| crystal | space group | functional | absorption coefficient at 1064 nm [per μm] | birefringence at 1064 nm | refractive index at 1064 nm | theoretical height of the onset of absorption above the band gap [eV] |
|---|---|---|---|---|---|---|
| ordered SnTe0.5Se0.5 | R3m | an independent-particle absorption spectrum (r2SCAN, shifted to G0W0's gap) | 25.46 | 0.687 | 6.69 | 0.02 |
| antimony telluride iodide | C2/m | an independent-particle absorption spectrum (r2SCAN+rVV10, shifted to G0W0's gap) | 0.00 | 0.667 | 3.53 | 0.45 |